First-principles data

| Crystal | Symmetry | System | Functional | 7th shortest Ti–O interatomic distance [angstrom] | k_stretch(Ti–O) for the 7th nearest O [eV/Å²] |
|---|---|---|---|---|---|
| monoclinic HfO2 | #14 | Ti_{Hf} defect, neutral | r²SCAN | 2.28 | -2.9 |